Calculated properties

Within r2SCAN, an In atom (bonded to 5 O; 3.03 Å from the defect) at interstitial H (charge -1; as H on metal; nearest metals Zn at 1.7 Å, Ga at 1.9 Å, In at 3.0 Å, In at 3.3 Å and Zn at 3.4 Å) in a-InGaZnO4 (remark: such values missed their lab check, which had only other elements; a learned potential made the glass; usually not the lowest form at this charge) is found to have a ¹¹⁵In C_Q of 211 MHz and an asymmetry parameter of the nuclear quadrupole interaction of 0.73.
Within ωB97M(2) with measured sublimation enthalpies, the reaction Rh(cod)Cp(g) + 13 (CH3)2NNH2(g) → Rh(s) + 13 CH3NCH2(g) + 13 HCN(g) + 43/2 H2(g) (cod: 1,5-cyclooctadiene) (remark: the same calculation in ωB97M-V missed its lab check) is found to have a change in enthalpy on reaction, ΔH, at 298 K of 16.98 eV.
Within r2SCAN+rVV10, the etch step COF2(g) → COF (on 1 O and 1 Zn) + F (on 2 Zn) (COF2 breaking its C-F bond) on adsorbate-free wurtzite-type ZnO(10-10) (supercell cross-section 1.34 nm²) (remark: the saddle covers only a later part of the step) is found to have a zero-point vibrational energy (ZPVE) contribution to the transition state energy relative to isolated reactants of 0.02 eV.
Within scalar-relativistic ωB97M-V, an isolated pair of neutral Kr and In atoms (lowest electronic state found, spin-unrestricted) (remark: unlike r2SCAN's) is found to have a 2M_S at R = 0.6 Å of 1 and a 2M_S at R = 0.7 Å of 1.
Within ωB97X-D3(BJ), gaseous WF2Cl2⁻ (doublet, anion of: dichlorodifluorotungsten) is found to have a Hirshfeld charge on W of 0.16 e, a Hirshfeld partial charge on each fluorine atom of -0.23 e, a Hirshfeld partial charge on each chlorine atom of -0.35 e, a spin population (Hirshfeld) of the tungsten atom of 0.85, a Hirshfeld N_α − N_β for each F atom of 0.00 and a Hirshfeld N_α − N_β for each Cl atom of 0.08.
Within harmonic transition-state theory on r2SCAN+rVV10//rev-vdW-DF2, cyclo[CCCHCHCHCH]_ads → cyclo[CCCCHCHCH]_ads + H_ads at the iridium (211) surface (remark: the same calculation in rev-vdW-DF2 missed its lab check on barriers) is found to have a log10 of the forward rate coefficient in s⁻¹ at 200 °C of 2.7, a log10 of the forward rate coefficient in s⁻¹ at 300 °C of 4.6, a log10 of the forward rate coefficient in s⁻¹ at 400 °C of 5.9 and a log10 of the reverse rate constant in s⁻¹ at 300 °C, per site at unit coverages of 1.6.
Within r2SCAN, C_O in monoclinic gallium sesquioxide (charge 0, at a 3-fold site of O, Cs symmetry, local vibrational mode: the only one) (remark: its lab check passed, but had no case like this; may lie within the host's longitudinal optical band) is found to have a harmonic wavenumber of 829 cm^-1.
the gas-phase reaction NiHF → Ni + HF was studied in ωB97M(2)//PBE0-D3(BJ) (remark: not checked against measurements; a ground state's spin is unsure), where its ΔH_rxn at 298 K equals 135.7 kJ/mol.